Relaxed structures from a DFT study of Re on Ga's site in Ga7AlAs8 (F-43m)

They can include metastable forms and reference structures, such as a clean host or a free molecule. Learned potentials proposed many of the starting structures, and made any amorphous part.

A periodic cell (Al4As32Ga27Re, charge -1, atomic moments summing to 0.7 μB), relaxed in r2SCAN with forces of up to 0.11 eV/Å left:
64
Lattice="0 11.3396 0 -11.3396 0 0 0 0 11.3396" pbc="T T T"
Ga -0.009 0.011 0.024
Ga -2.82 2.824 0.017
Ga -2.83 8.505 0.001
Al -5.674 11.338 0.006
As -7.088 1.418 1.415
As -9.891 4.287 1.379
As -4.256 4.258 1.41
As -7.075 7.098 1.412
As -1.415 7.085 1.415
As -9.914 9.915 1.413
As -4.251 9.921 1.407
As -1.368 1.466 1.502
Ga -8.525 0.016 2.844
Ga -2.832 0.005 2.822
Ga -5.667 2.835 2.832
Re -11.279 2.875 2.794
Ga -8.491 5.684 2.827
Ga -2.82 5.65 2.843
Ga -11.337 8.505 2.833
Ga -5.658 8.508 2.828
As -10.011 1.435 4.233
As -1.369 4.165 4.202
As -7.088 4.253 4.249
As -7.085 9.924 4.246
As -4.252 1.414 4.255
As -9.922 7.083 4.253
As -4.255 7.079 4.253
As -1.422 9.921 4.25
Ga -5.67 0.001 5.667
Ga -8.524 2.825 5.652
Ga -2.833 2.846 5.664
Ga -0.008 5.642 5.656
Al -5.674 5.662 5.669
Ga -8.505 8.505 5.664
Ga -2.834 8.501 5.663
Al -0.014 11.327 5.68
As -7.085 1.423 7.084
As -1.421 1.417 7.086
As -9.913 4.255 7.093
As -4.251 4.262 7.086
As -7.086 7.087 7.081
As -1.412 7.086 7.082
As -9.917 9.923 7.084
As -4.25 9.922 7.086
Ga -8.505 0.004 8.502
Ga -2.834 0.005 8.507
Ga -11.337 2.835 8.503
Ga -5.658 2.841 8.498
Ga -8.502 5.677 8.506
Ga -2.83 5.667 8.503
Ga -11.329 8.509 8.498
Ga -5.67 8.506 8.502
As -9.922 1.414 9.925
As -4.256 1.415 9.928
As -7.075 4.257 9.908
As -1.415 4.254 9.923
As -9.926 7.091 9.916
As -4.248 7.087 9.921
As -7.087 9.926 9.921
As -1.412 9.924 9.92
Ga -8.49 2.84 11.323
Ga -5.671 5.673 11.335
Al 0.001 5.68 11.328
Ga -8.503 8.501 11.331

A periodic cell (Al4As32Ga27Re, charge +1, atomic moments summing to 0.9 μB), relaxed in r2SCAN with forces of up to 0.11 eV/Å left:
64
Lattice="0 11.3396 0 -11.3396 0 0 0 0 11.3396" pbc="T T T"
As -7.075 1.419 1.409
As -1.395 1.434 1.432
As -4.26 4.257 1.411
As -7.087 7.087 1.408
As -1.414 7.097 1.412
As -9.914 9.91 1.415
As -4.25 9.927 1.407
As -9.958 4.204 1.465
Ga -5.669 2.839 2.829
Ga -8.491 5.681 2.849
Ga -2.847 5.689 2.807
Ga -5.664 8.504 2.826
Ga 0 8.507 2.831
Ga -8.484 11.33 2.804
Ga -2.848 11.325 2.85
Re -0.021 2.814 2.852
As -9.927 1.444 4.224
As -4.26 1.419 4.249
As -1.393 4.235 4.232
As -7.076 4.259 4.249
As -9.913 7.101 4.246
As -1.416 9.916 4.248
As -4.255 7.084 4.258
As -7.08 9.925 4.252
Ga -2.847 2.818 5.682
Ga -8.484 2.864 5.679
Ga -11.291 5.689 5.683
Al -5.671 5.673 5.673
Ga -8.496 8.511 5.67
Ga -2.836 8.507 5.664
Ga -5.66 11.337 5.671
Al -0.026 11.328 5.679
As -7.08 1.415 7.082
As -1.416 1.419 7.092
As -9.915 4.253 7.098
As -4.249 4.261 7.08
As -7.084 7.092 7.084
As -1.418 7.085 7.078
As -9.915 9.93 7.078
As -4.25 9.92 7.088
Ga -2.837 0.003 8.5
Ga -5.663 2.842 8.503
Ga 0 2.837 8.501
Ga -8.498 5.683 8.505
Ga -2.832 5.673 8.499
Ga -11.329 8.506 8.502
Ga -5.668 8.507 8.501
Ga -8.496 11.338 8.497
As -9.913 1.422 9.908
As -4.255 1.409 9.923
As -7.086 4.261 9.92
As -1.414 4.256 9.911
As -9.924 7.076 9.932
As -4.247 7.091 9.916
As -7.085 9.923 9.916
As -1.419 9.93 9.922
Ga -8.491 2.819 11.326
Ga -2.847 2.861 11.318
Ga -5.669 5.68 11.328
Al -0.028 5.674 11.334
Ga -8.498 8.502 11.325
Ga -2.832 8.509 11.335
Ga -11.292 11.325 11.319
Al -5.671 11.333 11.334

A periodic cell (Al4As32Ga27Re, charge +1, atomic moments summing to 2.4 μB), relaxed in r2SCAN with forces of up to 0.12 eV/Å left:
64
Lattice="0 11.3396 0 -11.3396 0 0 0 0 11.3396" pbc="T T T"
Al -5.673 11.332 0.001
As -7.08 1.426 1.409
As -9.902 4.269 1.396
As -4.262 4.254 1.413
As -7.075 7.1 1.403
As -1.407 7.092 1.408
As -9.918 9.909 1.414
As -4.253 9.919 1.409
As -1.408 1.425 1.467
Ga -5.667 2.834 2.834
Re -11.312 2.85 2.818
Ga -8.469 5.704 2.84
Ga -2.84 5.685 2.799
Ga -5.66 8.508 2.826
Ga -0.003 8.506 2.833
Ga -8.494 11.338 2.8
Ga -2.858 11.315 2.856
As -1.409 4.2 4.243
As -7.081 4.258 4.243
As -9.916 7.095 4.243
As -9.978 1.407 4.261
As -4.263 1.414 4.254
As -4.252 7.076 4.26
As -7.09 9.927 4.254
As -1.422 9.909 4.253
Ga -2.859 2.812 5.694
Ga -8.494 2.867 5.671
Ga -11.302 5.681 5.674
Al -5.673 5.666 5.675
Ga -8.501 8.507 5.673
Ga -2.84 8.502 5.669
Ga -5.668 11.334 5.673
Al -0.038 11.307 5.701
As -7.09 1.413 7.081
As -1.422 1.415 7.098
As -9.918 4.254 7.098
As -4.253 4.26 7.089
As -7.082 7.091 7.081
As -1.419 7.083 7.081
As -9.917 9.919 7.088
As -4.253 9.918 7.09
Ga -2.84 -0.001 8.506
Ga -5.66 2.842 8.5
Ga -0.003 2.834 8.501
Ga -8.494 5.687 8.502
Ga -2.835 5.671 8.501
Ga -11.324 8.506 8.502
Ga -5.67 8.505 8.503
Ga -8.501 11.335 8.5
As -9.915 1.425 9.913
As -4.253 1.409 9.931
As -7.073 4.267 9.907
As -1.408 4.259 9.914
As -9.918 7.09 9.918
As -4.246 7.091 9.917
As -7.082 9.926 9.916
As -1.419 9.926 9.925
Ga -8.467 2.829 11.3
Ga -2.84 2.868 11.322
Ga -5.664 5.682 11.327
Al -0.005 5.69 11.316
Ga -8.495 8.506 11.321
Ga -2.835 8.506 11.337
Ga -11.302 11.334 11.327

A periodic cell (Al4As32Ga27Re, charge +3, atomic moments summing to 1 μB), relaxed in r2SCAN with forces of up to 0.10 eV/Å left:
64
Lattice="0 11.3396 0 -11.3396 0 0 0 0 11.3396" pbc="T T T"
As -7.056 1.422 1.402
As -1.386 1.452 1.411
As -4.253 4.244 1.409
As -7.088 7.089 1.389
As -1.407 7.115 1.401
As -9.924 9.914 1.409
As -4.24 9.933 1.395
As -9.977 4.182 1.466
Ga -5.66 2.842 2.829
Ga -2.85 5.718 2.764
Ga -11.333 8.515 2.83
Ga -5.637 8.525 2.833
Ga -8.465 11.326 2.766
Re -0.013 2.813 2.854
Ga -8.447 5.723 2.883
Ga -2.842 11.329 2.868
As -9.927 1.438 4.227
As -4.266 1.414 4.247
As -1.392 4.248 4.217
As -7.061 4.26 4.24
As -9.915 7.11 4.243
As -7.093 9.928 4.246
As -1.417 9.91 4.247
As -4.244 7.076 4.252
Ga -2.848 2.809 5.684
Ga -8.465 2.891 5.681
Ga -11.282 5.702 5.684
Al -5.667 5.685 5.672
Ga -8.485 8.511 5.674
Ga -2.831 8.511 5.667
Ga -5.66 11.338 5.672
Al -0.022 11.316 5.687
As -7.088 1.416 7.075
As -1.413 1.417 7.087
As -9.915 4.255 7.093
As -4.244 4.266 7.072
As -7.077 7.096 7.082
As -1.415 7.084 7.074
As -9.909 9.922 7.08
As -4.251 9.919 7.077
Ga -2.832 0.002 8.492
Ga -11.33 2.845 8.494
Ga -5.647 2.837 8.493
Ga -8.488 5.7 8.503
Ga -2.833 5.687 8.491
Ga -11.328 8.511 8.498
Ga -5.663 8.512 8.496
Ga -8.481 11.333 8.492
As -9.913 1.418 9.893
As -4.24 1.414 9.915
As -7.081 4.27 9.914
As -1.408 4.266 9.891
As -9.921 7.076 9.928
As -4.249 7.095 9.911
As -7.076 9.923 9.912
As -1.414 9.932 9.913
Al -5.658 0.001 11.318
Ga -8.446 2.792 11.291
Ga -2.846 2.891 11.286
Ga -5.642 5.683 11.33
Al -0.034 5.694 11.322
Ga -8.496 8.522 11.315
Ga -2.828 8.517 11.32
Ga -11.285 11.325 11.302

A periodic cell (Al8As64Ga55Re, charge -1, atomic moments summing to 0.7 μB), relaxed in r2SCAN with forces of up to 0.11 eV/Å left:
128
Lattice="-11.3396 0 11.3396 0 11.3396 11.3396 -11.3396 11.3396 0" pbc="T T T"
Ga -2.819 2.816 0.008
Ga -5.667 5.667 0.006
As -1.348 1.355 1.337
As -4.251 4.247 1.418
As -7.085 7.083 1.42
As -9.896 9.951 1.455
Ga -2.813 0.012 2.811
Ga -5.669 2.837 2.837
Ga -0.011 2.814 2.815
Ga -2.837 5.666 2.836
Ga -11.33 8.512 2.847
Ga -8.476 11.342 2.866
As -4.248 1.412 4.249
As -1.416 4.248 4.251
As -7.082 4.255 4.255
As -9.918 7.081 4.258
As -4.253 7.08 4.252
As -12.757 9.928 4.257
As -7.07 9.913 4.27
As -9.919 12.759 4.256
Ga -5.671 0.001 5.669
Ga -8.5 2.839 5.669
Ga -2.838 2.838 5.669
Ga -11.336 5.667 5.673
Al -5.67 5.672 5.671
Ga -0.004 5.671 5.669
Ga -14.171 8.507 5.664
Ga -8.504 8.504 5.674
Ga -2.838 8.502 5.666
Al -11.341 11.347 5.666
Ga -5.668 11.333 5.673
Ga -8.508 14.176 5.67
As -7.091 1.413 7.091
As -9.92 4.25 7.086
As -4.254 4.255 7.085
As -12.759 7.085 7.088
As -7.088 7.083 7.088
As -1.418 7.09 7.09
As -15.595 9.918 7.086
As -9.929 9.926 7.083
As -4.266 9.912 7.074
As -12.761 12.758 7.088
As -7.089 12.755 7.088
As -9.925 15.595 7.092
Ga -8.53 0.012 8.524
Ga -11.332 2.821 8.514
Ga -5.671 2.84 8.501
Ga -14.17 5.66 8.51
Ga -8.502 5.667 8.502
Ga -2.837 5.67 8.505
Ga -17.017 8.508 8.511
Ga -11.336 8.502 8.504
Ga -5.673 8.503 8.503
Ga -14.179 11.34 8.504
Ga -8.504 11.332 8.505
Ga -2.858 11.34 8.48
Ga -11.345 14.175 8.508
Ga -5.67 14.173 8.507
Ga -8.513 17.022 8.513
As -12.755 4.248 9.925
As -7.089 4.249 9.924
As -15.593 7.084 9.921
As -9.921 7.083 9.923
As -4.25 7.089 9.922
As -18.426 9.928 9.923
As -12.759 9.919 9.922
As -7.083 9.924 9.928
As -1.418 9.997 9.919
As -15.594 12.759 9.921
As -9.924 12.754 9.923
As -4.255 12.758 9.919
As -12.755 15.597 9.928
As -7.091 15.595 9.924
As -9.926 18.443 9.927
As -10.004 1.362 9.982
Ga -8.527 2.815 11.328
Al -11.341 5.665 11.338
Ga -5.671 5.672 11.337
Ga -14.179 8.502 11.344
Ga -8.502 8.501 11.338
Ga -2.829 8.53 11.327
Al -17.018 11.348 11.339
Ga -11.341 11.337 11.342
Al -5.665 11.346 11.34
Ga -14.176 14.177 11.338
Ga -8.507 14.175 11.344
Al -11.342 17.026 11.34
Ga -19.84 8.517 11.353
Re -11.318 22.595 11.356
As -15.6 9.928 12.75
As -9.928 4.248 12.752
As -12.758 7.083 12.756
As -7.088 7.084 12.761
As -9.922 9.919 12.759
As -4.256 9.928 12.755
As -18.428 12.76 12.761
As -12.76 12.755 12.758
As -7.088 12.757 12.758
As -15.591 15.597 12.758
As -9.93 15.598 12.751
As -12.754 18.444 12.755
Ga -8.513 5.658 14.168
Ga -17.005 8.504 14.175
Ga -11.345 8.502 14.177
Ga -5.663 8.508 14.168
Ga -14.178 11.333 14.176
Ga -8.502 11.339 14.177
Ga -17.013 14.175 14.172
Ga -11.337 14.176 14.174
Ga -14.169 17.023 14.169
Ga -8.504 17.005 14.175
As -9.922 7.084 15.591
As -12.754 9.925 15.597
As -7.086 9.917 15.594
As -15.595 12.756 15.592
As -9.92 12.758 15.592
As -18.426 15.595 15.594
As -12.758 15.595 15.588
As -15.596 18.427 15.593
Ga -8.512 8.507 17.014
Al -11.341 11.348 17.012
Ga -14.174 14.174 17.009
Al -17.012 17.011 17.011
As -9.924 9.929 18.419
As -12.762 12.76 18.422
As -15.596 15.593 18.424
As -18.429 18.429 18.427
Ga -11.351 8.53 19.848

A periodic cell (Al8As64Ga55Re, charge +2, atomic moments summing to 1.7 μB), relaxed in r2SCAN:
128
Lattice="-11.3396 0 11.3396 0 11.3396 11.3396 -11.3396 11.3396 0" pbc="T T T"
As -1.383 1.387 1.382
As -4.257 4.255 1.43
As -7.088 7.087 1.427
As -9.946 9.949 1.392
As -4.255 1.429 4.254
As -7.086 4.257 4.253
As -1.431 4.255 4.256
As -9.91 7.086 4.252
As -4.256 7.087 4.255
As -12.758 9.926 4.267
As -7.086 9.909 4.253
As -9.926 12.758 4.271
Al -5.669 5.67 5.669
Ga -8.51 8.509 5.683
Al -11.34 11.34 5.685
Ga -14.171 14.169 5.684
As -7.087 1.429 7.087
As -9.908 4.253 7.084
As -4.254 4.257 7.085
As -12.755 7.09 7.088
As -7.084 7.086 7.082
As -1.428 7.086 7.087
As -15.589 9.924 7.087
As -9.924 9.926 7.092
As -4.255 9.909 7.085
As -12.754 12.755 7.091
As -7.09 12.757 7.088
As -9.923 15.59 7.088
Ga -8.508 5.685 8.508
Ga -11.34 8.509 8.507
Ga -5.684 8.508 8.51
Ga -14.171 11.34 8.506
Ga -8.509 11.341 8.508
Ga -16.994 14.169 8.508
Ga -11.339 14.171 8.507
Ga -14.169 16.996 8.51
As -12.757 4.271 9.923
As -7.086 4.252 9.908
As -15.589 7.09 9.921
As -9.925 7.093 9.924
As -4.253 7.086 9.911
As -18.408 9.924 9.919
As -12.756 9.925 9.922
As -7.092 9.926 9.924
As -1.391 9.952 9.946
As -15.587 12.754 9.925
As -9.923 12.757 9.923
As -4.272 12.758 9.924
As -12.754 15.587 9.924
As -7.089 15.59 9.922
As -9.923 18.408 9.921
As -9.957 1.387 9.955
Al -11.34 5.687 11.339
Ga -14.17 8.508 11.337
Ga -8.508 8.509 11.339
Al -16.992 11.339 11.338
Ga -11.339 11.341 11.338
Al -5.686 11.34 11.339
Ga -14.171 14.171 11.339
Ga -8.508 14.171 11.338
Al -11.34 16.993 11.338
Re -11.338 22.666 11.34
Ga -19.815 14.204 11.384
Ga -17.01 17.009 11.354
Ga -14.205 19.815 11.386
As -9.924 4.27 12.756
As -12.755 7.093 12.755
As -7.089 7.09 12.755
As -15.586 9.924 12.754
As -9.923 9.925 12.755
As -4.268 9.925 12.757
As -18.406 12.758 12.753
As -12.755 12.757 12.754
As -7.092 12.755 12.753
As -15.589 15.591 12.755
As -9.925 15.587 12.753
As -12.757 18.409 12.755
Ga -14.171 5.684 14.171
Ga -16.996 8.509 14.168
Ga -11.338 8.509 14.17
Ga -14.17 11.341 14.169
Ga -8.507 11.34 14.17
Ga -19.81 11.39 14.208
Ga -22.636 14.206 14.204
Ga -17.002 14.187 14.186
Ga -11.34 14.171 14.17
Ga -5.685 14.169 14.171
Ga -19.834 17.016 14.183
Ga -14.187 17.002 14.186
Ga -8.51 16.996 14.168
Ga -17.016 19.834 14.184
Ga -11.389 19.812 14.206
Ga -14.203 22.638 14.202
As -9.922 7.09 15.589
As -12.756 9.924 15.585
As -7.089 9.924 15.589
As -15.589 12.757 15.589
As -9.926 12.754 15.587
As -18.424 15.597 15.594
As -12.756 15.59 15.589
As -15.595 18.426 15.594
Ga -14.169 8.508 16.996
Al -11.34 11.339 16.991
Ga -17.01 11.356 17.008
Ga -19.833 14.186 17.015
Ga -14.186 14.187 17.003
Ga -8.508 14.169 16.993
Ga -22.663 17.011 17.009
Al -17.008 17.01 17.007
Ga -11.354 17.01 17.009
Ga -19.832 19.833 17.001
Ga -14.184 19.834 17.015
Ga -17.011 22.665 17.009
As -9.921 9.925 18.409
As -12.754 12.757 18.406
As -15.595 15.597 18.423
As -18.422 18.423 18.421
Ga -14.209 11.389 19.81
Ga -17.015 14.186 19.831
Ga -11.385 14.206 19.813
Ga -19.831 17.002 19.83
Ga -14.184 17.016 19.833
Ga -22.63 19.814 19.812
Ga -17.001 19.833 19.83
Ga -19.816 22.635 19.816
Ga -14.205 14.206 22.635
Ga -19.812 19.813 22.627
Ga -17.01 17.011 22.662

A periodic cell (Al8As64Ga55Re), relaxed in r2SCAN:
128
Lattice="-11.3396 0 11.3396 0 11.3396 11.3396 -11.3396 11.3396 0" pbc="T T T"
As -1.385 1.378 1.382
As -4.253 4.25 1.42
As -7.089 7.086 1.419
As -9.96 9.954 1.386
As -4.256 1.42 4.255
As -1.42 4.249 4.251
As -7.087 4.255 4.255
As -9.921 7.084 4.255
As -4.255 7.086 4.254
As -12.759 9.921 4.258
As -7.091 9.921 4.251
As -9.925 12.756 4.259
Al -5.67 5.67 5.67
Ga -8.507 8.505 5.674
Al -11.341 11.338 5.669
Ga -5.671 11.341 5.67
Ga -14.175 14.173 5.675
Ga -8.505 14.174 5.668
Ga -11.337 17.007 5.67
As -7.089 1.42 7.089
As -9.919 4.249 7.09
As -4.255 4.254 7.087
As -12.759 7.087 7.086
As -7.086 7.085 7.085
As -1.419 7.086 7.089
As -15.593 9.921 7.088
As -9.926 9.924 7.087
As -4.253 9.921 7.09
As -12.755 12.754 7.086
As -7.089 12.757 7.088
As -9.922 15.59 7.089
Ga -8.507 5.673 8.507
Ga -11.339 8.503 8.505
Ga -5.675 8.505 8.507
Ga -14.176 11.341 8.505
Ga -8.506 11.336 8.505
Ga -17.006 14.172 8.507
Ga -11.343 14.173 8.506
Ga -5.669 14.174 8.505
Ga -14.175 17.005 8.507
Ga -8.506 17.012 8.505
As -7.091 4.248 9.92
As -12.761 4.26 9.921
As -15.595 7.087 9.922
As -9.927 7.085 9.926
As -4.256 7.084 9.921
As -18.423 9.92 9.922
As -12.759 9.921 9.922
As -7.088 9.924 9.925
As -15.595 12.753 9.927
As -9.924 12.756 9.923
As -4.259 12.756 9.924
As -12.756 15.592 9.925
As -7.09 15.591 9.922
As -9.925 18.423 9.924
As -9.956 1.385 9.954
As -1.385 9.957 9.961
Al -11.342 5.667 11.34
Ga -14.176 8.503 11.342
Ga -8.505 8.503 11.338
Re -22.675 11.338 11.339
Al -17.012 11.337 11.34
Ga -11.341 11.338 11.34
Al -5.67 11.338 11.34
Ga -14.175 14.173 11.338
Ga -8.506 14.173 11.343
Ga -17.012 17.006 11.343
Al -11.341 17.01 11.34
Ga -5.671 17.008 11.337
Ga -14.179 19.841 11.349
Ga -19.846 14.175 11.352
As -9.922 4.26 12.76
As -12.756 7.086 12.755
As -7.087 7.087 12.758
As -15.593 9.924 12.756
As -9.922 9.921 12.759
As -4.258 9.921 12.758
As -18.421 12.757 12.757
As -12.758 12.756 12.758
As -7.087 12.753 12.754
As -15.592 15.591 12.759
As -9.926 15.592 12.755
As -12.758 18.422 12.757
Ga -14.174 5.673 14.174
Ga -17.008 8.505 14.173
Ga -11.342 8.503 14.176
Ga -19.846 11.35 14.174
Ga -14.176 11.337 14.175
Ga -8.505 11.342 14.176
Ga -22.671 14.173 14.173
Ga -17.013 14.175 14.176
Ga -11.338 14.174 14.175
Ga -5.676 14.173 14.175
Ga -19.843 17.008 14.178
Ga -14.176 17.011 14.176
Ga -8.507 17.004 14.173
Ga -17.008 19.842 14.177
Ga -11.35 19.841 14.179
Ga -14.179 22.67 14.178
As -9.922 7.087 15.594
As -12.757 9.923 15.593
As -7.089 9.92 15.592
As -15.594 12.757 15.593
As -9.928 12.753 15.595
As -18.426 15.593 15.595
As -12.759 15.591 15.592
As -15.595 18.424 15.594
Ga -14.174 8.505 17.008
Al -11.342 11.337 17.012
Ga -14.177 14.175 17.012
Ga -8.506 14.172 17.005
Al -17.01 17.008 17.01
Ga -11.344 17.006 17.011
Ga -19.843 19.843 17.013
Ga -14.177 19.842 17.007
Ga -17.012 22.675 17.011
As -9.923 9.921 18.423
As -12.758 12.757 18.421
As -15.596 15.592 18.426
As -18.426 18.423 18.425
Ga -14.175 11.349 19.845
Ga -11.353 14.176 19.844
Ga -14.179 17.008 19.842
Ga -22.673 19.845 19.846
Ga -17.013 19.842 19.843
Ga -19.844 22.668 19.843
Ga -14.175 14.174 22.67
Ga -19.845 19.844 22.671

A periodic cell (Al8As64Ga55Re, charge -1, atomic moments summing to 0.7 μB), relaxed in r2SCAN:
128
Lattice="-11.3396 0 11.3396 0 11.3396 11.3396 -11.3396 11.3396 0" pbc="T T T"
Ga -2.823 2.819 0.008
Ga -5.668 5.668 0.007
Ga -8.51 8.512 0.012
As -1.375 1.366 1.369
As -4.25 4.248 1.415
As -7.085 7.085 1.42
As -9.959 9.954 1.388
Ga -2.825 0.006 2.823
Ga -5.667 2.835 2.837
Ga -0.009 2.819 2.822
Ga -8.502 5.67 2.839
Ga -2.838 5.666 2.836
Ga -11.331 8.509 2.833
Ga -5.667 8.501 2.838
Ga -8.509 11.329 2.83
As -4.251 1.413 4.252
As -1.416 4.25 4.251
As -7.086 4.25 4.253
As -9.923 7.085 4.26
As -4.254 7.082 4.256
As -12.754 9.924 4.25
As -7.085 9.92 4.259
As -9.922 12.755 4.25
Ga -5.671 0.002 5.67
Ga -8.502 2.837 5.672
Ga -2.837 2.835 5.668
Ga -11.335 5.667 5.673
Al -5.669 5.664 5.67
Ga -0.007 5.671 5.671
Ga -14.169 8.51 5.663
Ga -8.503 8.501 5.675
Ga -2.837 8.501 5.668
Al -11.339 11.341 5.663
Ga -5.668 11.334 5.673
Ga -8.509 14.172 5.664
As -7.089 1.415 7.089
As -9.924 4.252 7.088
As -4.252 4.251 7.088
As -12.759 7.085 7.086
As -7.084 7.082 7.085
As -1.418 7.092 7.091
As -15.593 9.921 7.087
As -9.926 9.925 7.086
As -4.253 9.92 7.09
As -12.756 12.756 7.084
As -7.087 12.757 7.086
As -9.923 15.594 7.086
Ga -8.516 0.007 8.516
Ga -11.333 2.823 8.513
Ga -5.673 2.837 8.502
Ga -14.169 5.663 8.511
Ga -8.503 5.668 8.502
Ga -2.838 5.672 8.503
Ga -17.016 8.509 8.51
Ga -11.337 8.501 8.504
Ga -5.673 8.501 8.504
Ga -0.01 8.521 8.519
Ga -14.178 11.344 8.503
Ga -8.504 11.337 8.504
Ga -2.826 11.332 8.515
Ga -11.345 14.179 8.504
Ga -5.667 14.172 8.508
Ga -8.51 17.019 8.508
As -12.756 4.245 9.925
As -7.088 4.254 9.922
As -15.594 7.085 9.922
As -9.925 7.081 9.924
As -4.254 7.089 9.922
As -18.43 9.924 9.926
As -12.759 9.921 9.922
As -7.085 9.925 9.925
As -15.597 12.757 9.925
As -9.924 12.759 9.923
As -4.253 12.757 9.922
As -12.756 15.6 9.926
As -7.087 15.596 9.921
As -9.922 18.433 9.925
As -9.964 1.381 9.963
As -1.38 9.971 9.972
Ga -8.513 2.825 11.332
Al -11.34 5.659 11.339
Ga -5.67 5.67 11.334
Ga -14.177 8.501 11.344
Ga -8.504 8.501 11.336
Ga -2.827 8.516 11.333
Re -22.664 11.331 11.34
Al -17.017 11.34 11.34
Ga -11.341 11.338 11.341
Al -5.663 11.341 11.339
Ga -14.178 14.179 11.336
Ga -8.504 14.178 11.343
Al -11.339 17.022 11.341
As -9.925 4.247 12.755
As -12.756 7.08 12.754
As -7.087 7.084 12.758
As -15.596 9.924 12.755
As -9.922 9.92 12.758
As -4.253 9.924 12.756
As -18.429 12.755 12.758
As -12.759 12.76 12.757
As -7.084 12.757 12.755
As -15.596 15.595 12.759
As -9.925 15.599 12.756
As -12.756 18.432 12.758
Ga -8.512 5.663 14.168
Ga -11.345 8.501 14.175
Ga -5.666 8.509 14.169
Ga -14.177 11.337 14.176
Ga -8.503 11.344 14.176
Ga -17.016 14.172 14.172
Ga -11.338 14.179 14.176
Ga -14.173 17.019 14.171
As -9.924 7.086 15.593
As -12.756 9.925 15.595
As -7.088 9.92 15.593
As -15.595 12.758 15.594
As -9.924 12.758 15.595
As -18.429 15.595 15.592
As -12.76 15.596 15.594
As -15.596 18.429 15.594
Ga -8.512 8.509 17.015
Al -11.34 11.341 17.015
Ga -14.173 14.172 17.014
Al -17.01 17.009 17.009
As -9.925 9.925 18.429
As -12.758 12.756 18.427
As -15.593 15.595 18.428
As -18.425 18.428 18.424

A periodic cell (Al8As64Ga55Re, charge +1, atomic moments summing to 0.9 μB), relaxed in r2SCAN:
128
Lattice="-11.3396 0 11.3396 0 11.3396 11.3396 -11.3396 11.3396 0" pbc="T T T"
Re -11.338 11.336 0.001
As -1.388 1.38 1.385
As -4.255 4.251 1.424
As -7.087 7.09 1.424
As -9.947 9.96 1.389
As -4.257 1.426 4.256
As -7.087 4.258 4.253
As -1.428 4.251 4.253
As -9.914 7.09 4.254
As -4.255 7.087 4.254
As -12.76 9.925 4.26
As -7.086 9.918 4.255
As -9.923 12.757 4.262
Al -5.67 5.672 5.669
Ga -8.506 8.511 5.679
Al -11.34 11.339 5.674
Ga -14.175 14.17 5.681
As -7.084 1.426 7.084
As -9.912 4.249 7.088
As -4.254 4.259 7.085
As -12.756 7.089 7.087
As -7.085 7.086 7.085
As -1.426 7.091 7.086
As -15.592 9.923 7.089
As -9.924 9.927 7.088
As -4.256 9.919 7.085
As -12.753 12.754 7.087
As -7.089 12.759 7.087
As -9.923 15.592 7.089
Ga -8.507 5.679 8.507
Ga -11.338 8.508 8.505
Ga -5.679 8.51 8.506
Ga -14.173 11.342 8.505
Ga -8.506 11.341 8.506
Ga -16.997 14.171 8.504
Ga -11.342 14.173 8.506
Ga -14.172 17.002 8.508
As -7.086 4.25 9.913
As -12.758 4.268 9.923
As -15.592 7.09 9.92
As -9.925 7.091 9.924
As -4.255 7.089 9.914
As -18.418 9.925 9.92
As -12.756 9.925 9.921
As -7.09 9.926 9.924
As -1.391 9.962 9.949
As -15.591 12.754 9.926
As -9.924 12.758 9.921
As -4.266 12.758 9.922
As -12.756 15.59 9.925
As -7.09 15.592 9.92
As -9.926 18.417 9.923
As -9.952 1.382 9.952
Al -11.34 5.681 11.34
Ga -14.173 8.508 11.338
Ga -8.506 8.508 11.339
Al -17.003 11.339 11.34
Ga -11.34 11.341 11.339
Al -5.676 11.34 11.339
Ga -14.173 14.173 11.339
Ga -8.507 14.173 11.339
Ga -17.01 17.009 11.35
Al -11.34 17.001 11.339
Ga -19.831 14.19 11.367
Ga -14.19 19.832 11.366
As -9.922 4.268 12.756
As -12.756 7.091 12.754
As -7.088 7.09 12.757
As -15.588 9.925 12.755
As -9.923 9.925 12.757
As -4.263 9.924 12.758
As -18.414 12.758 12.756
As -12.756 12.758 12.757
As -7.089 12.755 12.753
As -15.59 15.592 12.758
As -9.924 15.59 12.754
As -12.755 18.418 12.754
Ga -14.173 5.679 14.171
Ga -17.001 8.511 14.173
Ga -11.342 8.508 14.173
Ga -14.174 11.341 14.173
Ga -8.506 11.342 14.173
Ga -19.828 11.364 14.189
Ga -22.648 14.194 14.19
Ga -17.008 14.183 14.18
Ga -11.338 14.173 14.173
Ga -5.682 14.171 14.174
Ga -19.838 17.013 14.181
Ga -14.178 17.009 14.178
Ga -8.509 17.003 14.17
Ga -17.01 19.838 14.181
Ga -11.37 19.828 14.191
Ga -14.192 22.661 14.189
As -9.924 7.089 15.591
As -12.756 9.927 15.59
As -7.088 9.923 15.59
As -15.592 12.76 15.591
As -9.927 12.753 15.592
As -18.425 15.596 15.595
As -12.756 15.593 15.59
As -15.592 18.425 15.594
Ga -14.174 8.512 17
Al -11.341 11.339 17.004
Ga -17.01 11.35 17.009
Ga -19.84 14.183 17.011
Ga -14.18 14.184 17.006
Ga -8.505 14.17 16.998
Ga -22.671 17.01 17.009
Al -17.009 17.012 17.008
Ga -11.348 17.009 17.011
Ga -19.838 19.838 17.006
Ga -14.18 19.839 17.012
Ga -17.01 22.672 17.01
As -9.919 9.924 18.417
As -12.758 12.758 18.414
As -15.595 15.597 18.423
As -18.425 18.423 18.424
Ga -14.191 11.364 19.829
Ga -17.011 14.183 19.838
Ga -11.373 14.193 19.828
Ga -19.841 17.009 19.839
Ga -14.18 17.013 19.837
Ga -22.649 19.829 19.827
Ga -17.009 19.838 19.838
Ga -19.829 22.66 19.829
Ga -19.831 19.831 22.65
Ga -14.189 14.19 22.651
Ga -17.01 17.011 22.667
